Computed values

LAK on r2SCAN geometries gives a Zn atom (with a share of the trapped electrons; neighbours O at 2.03, 2.03 and 2.30 Å; nearest metal Ga at 2.55 Å; 5.51 Å from the defect) at interstitial H (charge -1; as a hydroxyl; nearest metals Zn at 2.5 Å, Zn at 2.5 Å, Ga at 2.7 Å, In at 2.9 Å and Ga at 3.0 Å) in InGaZnO$_{4}$ in the amorphous phase (remark: such values missed their lab check; a learned potential made the glass; it may ionize in a larger cell; metals trap two of the electrons, and in HSE06 such forms are almost never as stable as charge +1; the sign means little, as η is near 1) a ⁶⁷Zn NMR quadrupolar coupling parameter C_Q of -18.7 MHz and an EFG tensor asymmetry of 0.91.